DFT results

crystal & system & method & remark & result \\
\hline
amorphous In-Ga-O with In:Ga = 3:1 & O atom (bonded to 4 In; 2.76 Å from the defect) (the lower in coupling of 2 such) at an O vacancy holding one H (charge +1; as H on metal; the missing O was bonded to 4 In; nearest metals In at 2.0 Å, In at 2.2 Å, In at 2.4 Å, In at 2.6 Å and In at 3.3 Å) & LAK on r2SCAN geometries & such values missed their lab check; a learned potential made the glass & ¹⁷O quadrupole coupling C_Q (eQV_zz/h) -2.79 MHz \\
amorphous Ga-Zn-O with Ga:Zn = 2:1 & O atom (bonded to 2 Ga and 1 Zn; 3.71 Å from the defect) at interstitial H (charge +1; as a hydroxyl; nearest metals Ga at 2.4 Å, Zn at 2.5 Å, Zn at 2.6 Å, Ga at 2.8 Å and Ga at 3.1 Å) & r²SCAN & such values missed their lab check; a learned potential made the glass & ¹⁷O quadrupole coupling C_Q (eQV_zz/h) 5.42 MHz; quadrupolar asymmetry parameter η$_Q$ 0.52 \\
amorphous Ga-Zn oxide (Ga:Zn = 1:1) & O atom (bonded to 2 Ga and 1 Zn; 3.42 Å from the defect) at an O vacancy (charge +2; the missing O was bonded to 2 Ga and 1 Zn; nearest metals Ga at 2.7 Å, Ga at 3.2 Å, Ga at 3.3 Å, Zn at 3.4 Å and Ga at 3.5 Å) & LAK on r2SCAN geometries & such values missed their lab check; a learned potential made the glass; includes a lasting rearrangement of the glass & ¹⁷O quadrupole coupling C_Q (eQV_zz/h) 3.76 MHz \\
a-In–Ga–Zn–O with cation ratio In:Ga:Zn = 2:3:1 & O atom (bonded to 2 In and 2 Zn; 2.98 Å from the defect) at interstitial H (charge +1; as a hydroxyl; nearest metals Ga at 2.6 Å, In at 2.7 Å, In at 2.7 Å, Zn at 3.2 Å and Ga at 3.2 Å) & LAK on r2SCAN geometries & such values missed their lab check; a learned potential made the glass; includes a lasting rearrangement of the glass & ¹⁷O quadrupole coupling C_Q (eQV_zz/h) -1.66 MHz \\
a-In–Ga–Zn–O with cation ratio In:Ga:Zn = 1:4:1 & O atom (bonded to 1 In and 2 Ga; 3.99 Å from the defect) at an O vacancy holding two H (charge +2; as one H on metal and a hydroxyl; the missing O was bonded to 3 Ga; nearest metals Ga at 1.5 Å, Zn at 2.9 Å, Ga at 3.0 Å, Ga at 3.0 Å and Ga at 3.0 Å) & r²SCAN & such values missed their lab check; a learned potential made the glass; includes a lasting rearrangement of the glass; the sign means little, as η is near 1 & ¹⁷O quadrupole coupling C_Q (eQV_zz/h) 5.44 MHz; quadrupolar asymmetry parameter η$_Q$ 0.97 \\
a-In$_2$O$_3$ & O atom (bonded to 3 In at 2.11 to 2.19 Å) (the higher in coupling of 2 such), non-defective cell, melt-quench realization 7 & r2SCAN with semicore states & such values missed their lab check; a learned potential made the glass & ¹⁷O quadrupole coupling C_Q (eQV_zz/h) 4.68 MHz \\
amorphous In-Ga-O with In:Ga = 2:1 & O atom (bonded to 4 In; 3.06 Å from the defect) at interstitial H (charge -1; as a hydroxyl; nearest metals In at 2.6 Å, In at 2.6 Å, In at 2.8 Å, In at 2.9 Å and In at 3.3 Å) & r²SCAN & such values missed their lab check; a learned potential made the glass; metals trap two of the electrons, and in HSE06 such forms are almost never as stable as charge +1; the sign means little, as η is near 1 & ¹⁷O quadrupole coupling C_Q (eQV_zz/h) 2.72 MHz; quadrupolar asymmetry parameter η$_Q$ 0.93 \\
amorphous In-Ga-Zn oxide (In:Ga:Zn = 1:1:4) & O atom (bonded to 4 Zn; 3.47 Å from the defect) at interstitial H (charge -1; as H on metal; nearest metals Zn at 1.6 Å, Zn at 1.8 Å, Zn at 2.7 Å, Zn at 3.0 Å and Ga at 3.1 Å) & r²SCAN & such values missed their lab check; a learned potential made the glass; usually not the lowest form at this charge & ¹⁷O quadrupole coupling C_Q (eQV_zz/h) 1.64 MHz; quadrupolar asymmetry parameter η$_Q$ 0.88 \\
a-In–Ga–Zn–O with cation ratio In:Ga:Zn = 3:1:2 & O atom (bonded to 2 In and 2 Zn; 3.08 Å from the defect) at interstitial H (charge -1; as H on metal; nearest metals Zn at 1.7 Å, In at 1.9 Å, In at 2.2 Å, In at 2.8 Å and In at 3.2 Å) & LAK on r2SCAN geometries & such values missed their lab check; a learned potential made the glass; usually not the lowest form at this charge & ¹⁷O quadrupole coupling C_Q (eQV_zz/h) 1.64 MHz \\
a-In–Ga–Zn–O with cation ratio In:Ga:Zn = 2:1:3 & O atom (bonded to 2 Ga and 1 Zn at 1.82 to 2.01 Å), non-defective cell, melt-quench realization 3 & r2SCAN with semicore states & such values missed their lab check; a learned potential made the glass & ¹⁷O quadrupole coupling C_Q (eQV_zz/h) 5.52 MHz \\
amorphous In-Ga-O with In:Ga = 1:1 & O atom (bonded to 3 Ga; 3.01 Å from the defect) at an O vacancy (charge +2; the missing O was bonded to 1 In and 2 Ga; nearest metals Ga at 1.9 Å, Ga at 2.1 Å, In at 2.4 Å, In at 3.4 Å and In at 3.6 Å) & r²SCAN & such values missed their lab check; a learned potential made the glass & ¹⁷O quadrupole coupling C_Q (eQV_zz/h) 6.23 MHz; quadrupolar asymmetry parameter η$_Q$ 0.25 \\
a-Ga$_2$O$_3$ & O atom (bonded to 3 Ga; 2.68 Å from the defect) at an O vacancy (charge 0; the missing O was bonded to 3 Ga; nearest metals Ga at 1.4 Å, Ga at 1.6 Å, Ga at 2.3 Å, Ga at 3.1 Å and Ga at 3.6 Å) & r²SCAN & such values missed their lab check; a learned potential made the glass & ¹⁷O quadrupole coupling C_Q (eQV_zz/h) 5.79 MHz; quadrupolar asymmetry parameter η$_Q$ 0.46 \\
a-In–Ga–Zn–O with cation ratio In:Ga:Zn = 2:1:1 & O atom (bonded to 2 In and 1 Zn; 3.25 Å from the defect) at interstitial H (charge -1; as a hydroxyl; nearest metals Zn at 2.4 Å, Zn at 2.4 Å, Ga at 2.8 Å, In at 2.9 Å and Ga at 3.0 Å) & LAK on r2SCAN geometries & such values missed their lab check; a learned potential made the glass; it may ionize in a larger cell; metals trap two of the electrons, and in HSE06 such forms are almost never as stable as charge +1 & ¹⁷O quadrupole coupling C_Q (eQV_zz/h) 4.59 MHz \\
a-In–Ga–Zn–O with cation ratio In:Ga:Zn = 1:3:6 & O atom (bonded to 2 Ga and 2 Zn; to 1 Ga and 2 Zn without the defect; 3.59 Å from the defect) at an O vacancy holding one H (charge -1; as H on metal; the missing O was bonded to 4 Zn; nearest metals Zn at 1.6 Å, Zn at 1.8 Å, Zn at 1.8 Å, Zn at 2.3 Å and Zn at 3.1 Å) & r²SCAN & such values missed their lab check; a learned potential made the glass; metals trap two of the electrons, and in HSE06 such forms are almost never as stable as charge +1 & ¹⁷O quadrupole coupling C_Q (eQV_zz/h) -2.49 MHz; quadrupolar asymmetry parameter η$_Q$ 0.60 \\
a-In–Ga–Zn–O with cation ratio In:Ga:Zn = 1:3:2 & O atom (bonded to 1 In, 1 Ga and 2 Zn; 3.05 Å from the defect) at an O vacancy (charge +2; the missing O was bonded to 1 In, 2 Ga and 1 Zn; nearest metals In at 2.0 Å, Ga at 2.3 Å, Zn at 2.4 Å, Ga at 2.4 Å and In at 2.7 Å) & HSE06 on r2SCAN geometries & such values missed their lab check; a learned potential made the glass; includes a lasting rearrangement of the glass & ¹⁷O quadrupole coupling C_Q (eQV_zz/h) 3.18 MHz \\
amorphous In-Zn-O with In:Zn = 5:1 & O atom (bonded to 4 In; 3.42 Å from the defect) at an O vacancy holding two H (charge +2; as one H on metal and a hydroxyl; the missing O was bonded to 2 In and 1 Zn; nearest metals Zn at 1.8 Å, In at 2.2 Å, In at 2.5 Å, In at 3.4 Å and In at 3.4 Å) & HSE06 on r2SCAN geometries & such values missed their lab check; a learned potential made the glass; the sign means little, as η is near 1 & ¹⁷O quadrupole coupling C_Q (eQV_zz/h) 1.67 MHz \\